In4Ga3AlP8 (space group #115) by sX-LDA → calculated Eg^dir 1.445 eV
CsScSeTe (space group R3m) by HSE06 → calculated band gap 1.65 eV
VRu3 (space group P63/mmc) by SevenNet-l3i5 (machine-learned potential) → lowest q = 0 optical phonon frequency ν_opt (minus sign if imaginary) -34.98 cm^-1
Pb4Ta2O9 (space group #176) by HSE06 → formation energy from the elements -1.90 eV atom⁻¹
Au2CuPSe4 (space group #82) by MS-PBEl → average volume per atom 23.0 Å3/atom
Ca2RhCuGa (space group #44), at 0.5 GPa by HISS → electronic density of states near the Fermi level (within about 0.2 eV) 0.350 states/eV per atom
TiCd2 (space group #191) by PBEsol → calculated band gap 0.00 eV
SrCaSn2Te4 (space group #10) by HSE06 → electron band mass 0.21 m0
Ba2TiTaO6 (space group #225) by PBEsol+DMFT → calculated band gap 0.00 eV
Li2Nb2Se3S (space group #156), +3% uniaxial strain along [11-20] by HSE06 → average volume per atom 17.6 Å3/atom
InAlSb2 (space group R3m) by r2SCAN (remark: without LO-TO splitting) → maximum zone-center phonon frequency (no LO-TO splitting) 319 cm^-1
Ga3AlP2As2 (space group #38) by PET-OMat-S (machine-learned potential) → formation energy from the elements -0.41 eV atom⁻¹
Sr6Sb2AsBr3 (space group #12) by r2SCAN+D3(BJ) (remark: doubtful: it includes the strain energy of another functional's geometry) → enthalpy of mixing ΔH_mix from the R-3m end members Sr2SbBr and Sr2AsBr 3.932 meV/atom
YNi3Cu2 (space group P6/mmm) by HISS → average volume per atom 13.8 Å3/atom
HfV3Si2C2 (space group #156) by PBEsol → incompressibility 204 GPa
MoN (space group P63/mmc) by WC → electronic density of states near the Fermi level (within about 0.2 eV) 0.386 states/eV per atom